First-principles data

Formula & Case & Method & Energy separation of the two lowest-lying electronic configurations found at an internuclear distance of 0.9 Å [eV] \\
\hline
an isolated pair of neutral F and Pb atoms & lowest electronic state found & scalar-relativistic r²SCAN & 0.03 \\